Calculated properties

HSE06 on r²SCAN geometries gives an In atom (neighbours O at 2.10, 2.13, 2.16, 2.21, 2.23 and 2.36 Å; nearest metal Ga at 3.03 Å; 4.51 Å from the defect) at an O vacancy holding one H (charge 0; as H on metal; the missing O was bonded to 2 Ga and 1 Zn; nearest metals Zn at 2.1 Å, In at 2.1 Å, In at 2.5 Å, Ga at 3.2 Å and Ga at 3.6 Å) in amorphous In-Ga-Zn oxide (In:Ga:Zn = 2:3:1) (remark: not checked against measurements; a learned potential made the glass; this method's Ga and In couplings were 30 to 70% too small in two measured radicals; the isotropic part lacks core polarization; this form is never the stable one in HSE06) a ¹¹⁵In Fermi contact hyperfine coupling of 81.8 MHz, a smallest-magnitude principal value of the ¹¹⁵In hyperfine tensor of 80.2 MHz, a ¹¹⁵In hyperfine interaction along the principal axis of second-strongest coupling of 80.8 MHz and a ¹¹⁵In hyperfine coupling tensor principal component (largest in magnitude) of 84.3 MHz.

r²SCAN predicts that an In atom (neighbours O at 2.09, 2.12, 2.19, 2.21 and 2.21 Å; nearest metal Ga at 3.03 Å; 4.35 Å from the defect) at an O vacancy (charge +1; the missing O was bonded to 2 Ga and 1 Zn; nearest metals Ga at 1.8 Å, Ga at 1.9 Å, Zn at 2.2 Å, Zn at 3.6 Å and Zn at 3.7 Å) in amorphous 1:4:1 indium-gallium-zinc oxide (remark: not checked against measurements; a learned potential made the glass; this method's Ga and In couplings were 30 to 70% too small in two measured radicals; the isotropic part lacks core polarization; this form is never the stable one in HSE06) has a ¹¹⁵In Fermi contact hyperfine coupling of 104 MHz, a smallest-magnitude principal value of the ¹¹⁵In hyperfine tensor of 103 MHz, a ¹¹⁵In hyperfine interaction along the principal axis of second-strongest coupling of 103 MHz and a ¹¹⁵In hyperfine coupling tensor principal component (largest in magnitude) of 107 MHz.